DFT results

According to PBEsol+D3(BJ), ordered InSe0.5S0.5 (P-3m1) (biaxially strained by -0.5% in the (0001) plane) has a calculated E_g^dir of 0.662 eV.

Experimentally, CdGeP2 (chalcopyrite, I-42d) has a band gap of 1.72 eV (300 K, direct, undoped). According to HSE06@PBE, CdGeP2 chalcopyrite ([100] axis strained uniaxially by -0.75%) has a calculated E_g^dir of 1.580 eV.

According to DFT-PBE, Na2TaNbO6 (R3) (+3% biaxial strain in the (0001) plane, other dimensions held) has a calculated E_g^dir of 2.731 eV.

At the WC+SOC level, TiAl2SrO6 (R32) shows a calculated E_g^dir of 1.914 eV.

At the mBJ level, matlockite-type BaFI (P4/nmm) ([100] axis strained uniaxially by -0.8%) shows a calculated E_g^dir of 4.859 eV.

At the HSE06@PBE level, Ge3Sn3N8 (P-6) shows a calculated E_g^dir of 1.728 eV.

At the DFT-HSE06 level, Mg4CaBaSb4 (P2/m) shows a calculated E_g^dir of 1.413 eV.

At the HSE06@PBE level, ordered In0.75Al0.25N (P3m1) shows a calculated E_g^dir of 1.205 eV.

At the DFT-HSE06 level, Ti2PbBaO6 (Cm) shows a calculated E_g^dir of 3.772 eV.

According to DFT-PBE, LaGaSc2O6 (R3) has a calculated E_g^dir of 4.359 eV.

At the PW91 level, ordered GaAs0.8Sb0.2 (Cm) (remark: doubtful: the gap is so narrow that the bands may be crossed or inverted) shows a calculated E_g^dir of 0.109 eV.

According to PBE0, ScBiO3 (P3m1) has a calculated E_g^dir of 3.006 eV.